Simulation summary

With r2SCAN+rVV10, we obtain for cubic spinel zinc gallate a calculated max. energy gap near EF of 3.172 eV and a calculated energy of the lowest unoccupied state relative to the highest occupied state of 3.172 eV.
With HSEsol, we obtain for Sb replacing S in CsAuS (space group Cmcm) (substitution level 1/8) a calculated max. energy gap near EF of 1.346 eV, a calculated energy of the lowest unoccupied state relative to the highest occupied state of 1.121 eV, a total magnetization of the cell of 1 μB and a max. atomic spin moment ms of 0.441 μB.
With HSEsol, we obtain for S replacing Se (site 1 of 2) in YCu2BiO2Se2 (space group P4mm) (substitution level 1/8) a calculated max. energy gap near EF of 1.459 eV and a calculated energy of the lowest unoccupied state relative to the highest occupied state of 1.459 eV.
Calculations on a neutral Si-on-Ge antisite defect in SnGe4SiN8 (space group I-4) (28 atoms per supercell) with hybrid DFT (HSE06) yield a calculated max. energy gap near EF of 3.238 eV and a calculated energy of the lowest unoccupied state relative to the highest occupied state of 3.238 eV.
Calculations on a neutral Li interstitial in CoBiAsO5 (space group P-1) (32-atom cell) with hybrid DFT (HSE06) (remark: doubtful) yield a calculated max. energy gap near EF of 0.948 eV.
Calculations on Br replacing Cl in NaO2Cl (space group C2/c) (substitution level 1/6) with DFT-LDA yield a calculated max. energy gap near EF of 2.205 eV and a calculated energy of the lowest unoccupied state relative to the highest occupied state of 2.205 eV.
With DD-r2SCANH, we obtain for Nb substituting for Ge in GeS2 (space group I-42d) (1 in 10) (remark: doubtful) a calculated max. energy gap near EF of 2.284 eV. Measurements on undoped GeS2 (phase not stated) find a band gap of 3.4 eV.
Calculations on Ca2IrNiO6 (space group C2/m) with hybrid DFT (HSE06) yield a calculated max. energy gap near EF of 1.340 eV, a calculated energy of the lowest unoccupied state relative to the highest occupied state of 1.340 eV and a max. atomic spin moment ms of 1.781 μB.